Simulation summary

compound	space group	system	functional	result
β-MoO3	P21/c	holes	r2SCAN + SOC	Seebeck coefficient at room temperature and a carrier concentration of 1e+18 cm⁻³ 759 μV K⁻¹; Seebeck coefficient at room temperature and a carrier concentration of 1e+19 cm⁻³ 561 μV K⁻¹; Seebeck coefficient at room temperature and a carrier concentration of 1e+20 cm⁻³ 363 μV K⁻¹; Seebeck coefficient at room temperature and a carrier concentration of 1e+21 cm⁻³ 170 μV K⁻¹
BaGaGeH	P3m1	for T = 600 K	r²SCAN	κL along a in a single 100 nm grain 3.1 W m⁻¹ K⁻¹; b-axis lattice thermal conductivity of a single 100 nm grain 3.1 W m⁻¹ K⁻¹; c-axis lattice thermal conductivity of a single 100 nm grain 2.1 W m⁻¹ K⁻¹
Li3GdSb2	P-3m1	for T = 300 K	r²SCAN	median mean free path of heat-carrying phonons 48 nm; median group velocity of heat-carrying phonons 2.1 km s⁻¹; median phonon scattering time for heat-carrying modes 23 ps
Sr5Ta4O15	P-3c1	for T = 600 K	r²SCAN	κL along a 2.0 W m⁻¹ K⁻¹; lattice thermal conductivity along the b axis 2.0 W m⁻¹ K⁻¹; κ_lat (c axis) 1.7 W m⁻¹ K⁻¹